DFT results

[r2SCAN+rVV10] Rb3KNa2P2 (P-3m1): density = 2.60 g/cm³, energy above competing phases = 0 meV/atom, cohesive energy = 1.98 eV/atom
[r²SCAN] CrB3C (Pmn21): density = 4.53 g/cm³, energy above competing phases = 322 meV/atom, cohesive energy = 5.86 eV/atom, states at Fermi level = 0.34 per eV per atom
[GGA-PBE] Na4CuAs2 (R-3m): density = 2.76 g/cm³, energy above competing phases = 72 meV/atom, cohesive energy = 2.29 eV/atom, states at Fermi level = 0.52 per eV per atom
[r²SCAN] Sr4CoO5 (Pmmm): density = 5.16 g/cm³, energy above competing phases = 32 meV/atom, cohesive energy = 5.20 eV/atom
[GGA-PBE] ZrNb5B4 (P4/m), without spin polarization: density = 7.61 g/cm³, cohesive energy = 7.21 eV/atom, states at Fermi level = 0.38 per eV per atom
[r2SCAN+U] Hg2SiO4 (I41/a): density = 6.60 g/cm³, energy above competing phases = 55 meV/atom
[r²SCAN] FeCoB (P4/mbm): density = 7.84 g/cm³, energy above competing phases = 48 meV/atom, cohesive energy = 5.40 eV/atom, states at Fermi level = 0.68 per eV per atom
[r²SCAN] RuZn6 (Fm-3m): density = 7.86 g/cm³, energy above competing phases = -35 meV/atom, cohesive energy = 2.32 eV/atom, states at Fermi level = 0.41 per eV per atom
[GGA-PBE] Pr3Au3Bi4 (I-43d), without spin polarization: density = 11.00 g/cm³
[r²SCAN] Na2CdSiS4 (Pmn21): density = 2.68 g/cm³, energy above competing phases = 35 meV/atom, cohesive energy = 3.53 eV/atom
[r²SCAN] LaZnNTe (Pna21): density = 5.95 g/cm³, energy above competing phases = 27 meV/atom, cohesive energy = 4.24 eV/atom
[r2SCAN+U] Ruddlesden-Popper Sr3Fe2O6 (I4/mmm): density = 5.14 g/cm³, energy above competing phases = -19 meV/atom
[r²SCAN] BaRh2Si2 (I4/mmm): density = 6.43 g/cm³, energy above competing phases = 20 meV/atom, cohesive energy = 5.39 eV/atom, states at Fermi level = 0.23 per eV per atom
[GGA-PBE] VIr3 (P63/mmc): density = 18.51 g/cm³, energy above competing phases = 22 meV/atom, cohesive energy = 7.33 eV/atom, states at Fermi level = 0.47 per eV per atom
[r²SCAN] CoCrO(PO4) (C2/c): density = 4.30 g/cm³, energy above competing phases = 6 meV/atom, cohesive energy = 5.37 eV/atom
[r²SCAN] RbIrTe2 (R-3m): density = 7.50 g/cm³, energy above competing phases = 29 meV/atom, cohesive energy = 3.72 eV/atom